Simulation summary

With r2SCAN+rVV10, we obtain for the Tm(10-10)/Cu2CdSiSe4(110) interface a shortest nearest-neighbour distance across the interface of 2.68 Å and an interfacial dipole shift of -0.49 eV.